HSE06 predicts that LiBa2AlS4 [P21/m] has a calculated minimum direct band gap of 3.30 eV and a calculated E$_g$^SOC of 3.17 eV.
r²SCAN gives Pd$_3$Sb [I4/mmm] an unscreened plasma frequency of 3.27 eV, a v$_F$,rms of 5.09 ×10⁵ m/s, an interconnect figure of merit ρλ of 24.7 ×10⁻¹⁶ Ω m², a lowest free-carrier plasma energy of 3.20 eV, a plasma frequency along the direction where it is highest of 3.40 eV and a ρ × λ (best axis) of 23.7 ×10⁻¹⁶ Ω m².
r2SCAN with spin–orbit coupling predicts that GeCl$_4$ [P2$_1$/c] has a valence-band spin splitting of 0.00 meV, a valence-band spin-splitting coefficient α of 0.00 eV Å, a spin splitting Δ$_{CB}$ of 0.00 meV and a k-linear conduction-band spin-splitting coefficient of 0.00 eV Å.
r²SCAN predicts that YAgSeS [P2$_1$] has a second-order elastic constant C$_{44}$ of 44.0 GPa, a second-order elastic constant C$_{55}$ of 30.6 GPa, a second-order elastic constant C$_{66}$ of 30.8 GPa, a second-order elastic constant C$_{15}$ of -1.7 GPa, a second-order elastic constant C$_{25}$ of 0.0 GPa and a second-order elastic constant C$_{35}$ of -3.0 GPa.
r²SCAN predicts that HfTaMnFe [F$\bar{4}$3m] has an E$_{form}$ of -0.07 eV/atom.
r²SCAN predicts that Pd$_2$Au$_2$Zn$_3$ [C2/m] has an atomic volume of 15.9 A^3/atom.
r2SCAN+U predicts that Ba$_3$Ce$_2$O$_5$F$_2$ [I4/mmm] has an E$_{form}$ of -3.49 eV/atom.
r²SCAN gives Ti$_5$Pt$_2$C$_3$ [R$\bar{3}$m] a calculated band-gap energy of 0.00 eV.